Simulation summary

Q: What does r²SCAN give for Au3Sn2Sb2 (C2/m, monoclinic)?
A: The formation energy is -0.08 eV/atom.

Q: What does HSE give for Tl2Cu2ZrS4 (C2/m, monoclinic)?
A: The formation energy is -0.88 eV/atom.